First-principles data

compound; symmetry; system; functional; remark; E_surf [J/m2]
FeMoSi2(001); P21; 9.4 Å thin film; DFT (PBEsol); -; 2.7
ZrTiSi4(110); C2/m; 10.5 Å thin film; DFT (PBE); doubtful: it includes the strain energy of another functional's geometry; 1.8
LiAgCl2(11-20); R3m; 8.0 Å thin film; DFT (PBEsol); -; 0.1
FeNiB2(100); I-4m2; 5.9 Å thin film; SevenNet-0 (machine-learned potential); -; 2.0
CuAs2(100); Pnnm; 7.1 Å thin film; DFT (PBE); -; 0.5
PtNi3; C2/c; (001) surface, 7.3 Å film; PET-OMat-S (machine-learned potential); -; 2.2
Al2GaNP2(11-20); P3m1; 7.3 Å thin film; DFT (PBE); doubtful: it includes the strain energy of another functional's geometry; 0.6
Al2Ti(111); Fm-3m; 10.7 Å thin film; vdW-DF-cx; doubtful: it includes the strain energy of another functional's geometry; 1.0
anti-CdCl2-type Cs2O(11-20); -; 4.1 Å thin film; r2SCAN meta-GGA; -; 0.2
Al2Cu; C2/m; (100) surface, 13.4 Å film; EAM (force field); -; 1.3
Y3Au2(100); P4/mbm; 4.0 Å thin film; DFT-LDA; doubtful: it includes the strain energy of another functional's geometry; 1.4
In2NP(100); Pmn21; 5.7 Å thin film; PET-OMat-S+D3(BJ) (machine-learned potential); -; 1.0